Simulation summary

With scalar-relativistic r2SCAN, we obtain for the Zn + Ta system (two neutral atoms in free space) (lowest-energy electronic solution found, vs. two non-interacting atoms) (remark: not checked against measurements; lacks spin-orbit coupling, which matters here) an E_int at R = 1 Å of 157.3 eV, an E_int at R = 1.1 Å of 98.48 eV, an E_int at R = 1.2 Å of 62.46 eV, an E_int at R = 1.3 Å of 40.17 eV, an E_int at R = 1.4 Å of 26.20 eV and an E_int at R = 1.5 Å of 17.25 eV.
With scalar-relativistic r2SCAN, we obtain for the Br + Ir system (two neutral atoms in free space) (lowest-energy electronic solution found, vs. two non-interacting atoms) (remark: not checked against measurements) an E_int at R = 0.8 Å of 562.6 eV, an E_int at R = 0.9 Å of 346.7 eV and an E_int at R = 1 Å of 215.7 eV.
With scalar-relativistic PBE0, we obtain for the Sn + Os system (two neutral atoms in free space) (lowest-energy electronic solution found, vs. two non-interacting atoms) (remark: not checked against measurements) an E_int at R = 0.9 Å of 463.6 eV and an E_int at R = 1 Å of 292.7 eV.
With scalar-relativistic ωB97M-V, we obtain for the He + As system (two neutral atoms in free space) (lowest-energy electronic solution found, vs. two non-interacting atoms) (remark: not checked against measurements) an E_int at R = 2.2 Å of 0.544 eV, an E_int at R = 2.4 Å of 0.294 eV, an E_int at R = 2.6 Å of 0.157 eV, an E_int at R = 2.8 Å of 0.083 eV and an E_int at R = 3 Å of 0.043 eV.
With scalar-relativistic ωB97M-V, we obtain for the Sc + Rh system (two neutral atoms in free space) (lowest-energy electronic solution found, vs. two non-interacting atoms) (remark: not checked against measurements) an E_int at R = 0.25 Å of 9781.4 eV, an E_int at R = 0.3 Å of 6520.9 eV, an E_int at R = 0.35 Å of 4377.9 eV, an E_int at R = 0.4 Å of 3051.4 eV, an E_int at R = 0.45 Å of 2197.3 eV and an E_int at R = 0.5 Å of 1620.5 eV.
Calculations on the Zn + Re system (two neutral atoms in free space) (lowest-energy electronic solution found, vs. two non-interacting atoms) with scalar-relativistic Hartree-Fock (remark: not checked against measurements; lacks spin-orbit coupling, which matters here) yield an E_int at R = 1 Å of 167.0 eV, an E_int at R = 1.1 Å of 107.5 eV, an E_int at R = 1.2 Å of 70.59 eV, an E_int at R = 1.3 Å of 47.48 eV, an E_int at R = 1.4 Å of 32.50 eV and an E_int at R = 1.5 Å of 22.39 eV.
Calculations on the Ni + Te system (two neutral atoms in free space) (lowest-energy electronic solution found, vs. two non-interacting atoms) with scalar-relativistic LDA (remark: not checked against measurements) yield an E_int at R = 2.2 Å of -4.401 eV.
With scalar-relativistic LDA, we obtain for the F + K system (two neutral atoms in free space) (lowest-energy electronic solution found, vs. two non-interacting atoms) (remark: not checked against measurements) an E_int at R = 0.125 Å of 8759.3 eV, an E_int at R = 0.15 Å of 6445.6 eV, an E_int at R = 0.2 Å of 3778.1 eV, an E_int at R = 0.25 Å of 2368.4 eV, an E_int at R = 0.3 Å of 1572.3 eV and an E_int at R = 0.35 Å of 1100.3 eV.
With scalar-relativistic MP2, we obtain for the Zr + Sn system (two neutral atoms in free space) (lowest-energy electronic solution found, vs. two non-interacting atoms) (remark: not checked against measurements) an E_int at R = 1.6 Å of 20.84 eV, an E_int at R = 2 Å of 2.327 eV, an E_int at R = 2.2 Å of -0.438 eV and an E_int at R = 2.4 Å of -1.322 eV.
Calculations on the Cl + Y system (two neutral atoms in free space) (lowest-energy electronic solution found, vs. two non-interacting atoms) with scalar-relativistic Hartree-Fock (remark: not checked against measurements) yield an E_int at R = 0.5 Å of 1256.1 eV, an E_int at R = 0.6 Å of 722.1 eV, an E_int at R = 0.7 Å of 453.7 eV, an E_int at R = 0.8 Å of 299.0 eV, an E_int at R = 0.9 Å of 199.1 eV and an E_int at R = 1 Å of 130.9 eV.
Calculations on the He + Fe system (two neutral atoms in free space) (lowest-energy electronic solution found, vs. two non-interacting atoms) with scalar-relativistic PBE0 (remark: not checked against measurements) yield an E_int at R = 0.6 Å of 69.02 eV, an E_int at R = 0.7 Å of 41.48 eV, an E_int at R = 0.8 Å of 25.34 eV, an E_int at R = 0.9 Å of 15.58 eV, an E_int at R = 1 Å of 9.712 eV and an E_int at R = 1.1 Å of 6.223 eV.
With scalar-relativistic LDA, we obtain for the Ru + Pt system (two neutral atoms in free space) (lowest-energy electronic solution found, vs. two non-interacting atoms) (remark: not checked against measurements) an E_int at R = 0.4 Å of 7744.1 eV, an E_int at R = 0.45 Å of 5373.5 eV, an E_int at R = 0.5 Å of 3814.9 eV, an E_int at R = 0.6 Å of 2073.8 eV, an E_int at R = 0.7 Å of 1191.7 eV and an E_int at R = 0.8 Å of 693.7 eV.